| compound | space group | case | functional | remark | conduction-band effective mass [m_0] |
|---|---|---|---|---|---|
| Al7PSb6 | I-4m2, tetragonal | - | DFT (PBEsol) | - | 0.21 |
| CsY2H7 | Cmmm, orthorhombic | - | DFT (PBEsol) | - | 0.62 |
| NaCuCdS2 | P3m1 | at 4.5 GPa | DFT-LDA | doubtful: the gap is so narrow that the bands may be inverted | 0.10 |
| Rb2LiInH6 | Fm-3m | - | HSE12 | - | 0.39 |
| SrTlO6I | P312, trigonal | - | DFT (PBEsol) | - | 0.42 |
| BaAl2TiO6 | R-3, rhombohedral | - | HLE16 | doubtful | 3.21 |
| Zr6MoWN12 | Cm, monoclinic | uniaxial strain ∥ [010]: +1% | r2SCAN meta-GGA | - | 0.96 |
| Ba2GaNbO6 | P4/mmm | -1.6% uniaxial strain along [100] | DFT (PBEsol) | doubtful | 0.41 |
| AlN | F-43m | - | DFT-LDA | - | 0.37 |
| C3I3N3 | R-3c, rhombohedral | at a pressure of 4.5 GPa | HSE06+D3 | - | 0.79 |
| AgGaS2 | P-4m2, tetragonal | - | DFT (PBEsol) | - | 0.11 |
| CsRb2BiO4 | I-42m, tetragonal | - | DFT (PBEsol) | - | 0.60 |